DFT results

Be4HfN4 [I4/m] / DFT-HSE06 / calculated minimum vertical gap between the valence and conduction bands 1.51 eV